Calculated properties

The (331) surface of BiGaO4 in Cmmm was studied in r2SCAN meta-GGA, where its surface energy equals 0.85 J/m2.
a (100)-oriented Fe3Ni2 surface in P4/mmm was studied in r2SCAN meta-GGA, where its surface energy equals 2.56 J/m2.
Within r2SCAN+rVV10, the (201) surface of C15H8O2NF3 in Cc is found to have a surface energy of 0.16 J/m2.
Within r2SCAN meta-GGA, a (151)-oriented Mn2Fe3Al surface in Cmmm is found to have a surface energy of 2.31 J/m2.
Within r2SCAN meta-GGA, a (21-30)-oriented YPt2B surface in P6222 is found to have a surface energy of 1.83 J/m2.
a (103)-oriented ScMn2B2 surface in I4/mmm was studied in r2SCAN meta-GGA, where its surface energy equals 2.28 J/m2.
Within r2SCAN meta-GGA, a (10-10)-oriented ScMn6Ge6 surface in P6/mmm is found to have a surface energy of 1.44 J/m2.
Within r2SCAN meta-GGA, a (100)-oriented ZnBeO2 surface in Pna21 is found to have a surface energy of 1.20 J/m2.
Within r2SCAN meta-GGA, the (010) surface of Ti8O13 in C2/m is found to have a surface energy of 1.09 J/m2.
a (010)-oriented Cd2ZnTe2Se surface in Cmc21 was studied in r2SCAN+rVV10, where its surface energy equals 0.38 J/m2.
Within r2SCAN meta-GGA, a (02-21)-oriented Mg3Al2Se6 surface in R3 is found to have a surface energy of 0.53 J/m2.
Within r2SCAN meta-GGA, a (121)-oriented YVFe11 surface in Imm2 is found to have a surface energy of 2.23 J/m2.
A (010) slab of BGSe (BaGa4Se7) in Pc was studied in r2SCAN meta-GGA, where its surface energy equals 0.45 J/m2.
a (110)-oriented CuZn2GaS4 surface in I-42m was studied in r2SCAN meta-GGA, where its surface energy equals 0.56 J/m2.
Within r2SCAN meta-GGA, a (100)-oriented orthorhombic barium disilicide surface is found to have a surface energy of 0.53 J/m2.
Within r2SCAN+rVV10, a (2-1-12)-oriented SrBi2O6 surface in P-31m is found to have a surface energy of 0.98 J/m2.
Within r2SCAN meta-GGA, the (211) surface of Ni2Zn3Si in Fd-3m (no spin) is found to have a surface energy of 1.61 J/m2.
Within r2SCAN meta-GGA, a (110)-oriented Na2HfSi2O7 surface in P-1 is found to have a surface energy of 1.09 J/m2.
Within r2SCAN meta-GGA, a (111)-oriented Ti2TaGe2 surface in P4/mbm is found to have a surface energy of 2.07 J/m2.
Within r2SCAN meta-GGA, the (10-11) surface of ScFe3B2 in P6/mmm is found to have a surface energy of 2.52 J/m2.
a (20-21)-oriented ScMgIn surface in P-62m was studied in r2SCAN meta-GGA, where its surface energy equals 1.11 J/m2.
Within r2SCAN+U, the (121) surface of YMoO3 in Pnma is found to have a surface energy of 1.59 J/m2.
Within r2SCAN meta-GGA, a (101)-oriented ordered MgTe0.25Se0.5S0.25 surface in I-42m is found to have a surface energy of 0.64 J/m2.
Within r2SCAN meta-GGA, a (10-12)-oriented DyZnGa surface in P63/mmc is found to have a surface energy of 1.15 J/m2.